Computed values

bare TiN(100) surface, reaction [C2H6N]* + Mo(C6H6)2 → [C2H6N]Mo(C6H6)* + C6H6 at a full inhibitor layer of bis(dimethylamino)dimethylsilane (bound by SiMe2(NMe2)2 → SiC4H12N* + C2H6N*; 1.1 per nm²), less one molecule per cell,, 1.78 nm² supercell | optB88-vdW//r2SCAN+rVV10 (remark: not checked against measurements; a structure isn't fully relaxed; from a constrained structure, not a true saddle; its electronic state is in doubt) | ΔE‡ relative to the separated reactants: 1.35 eV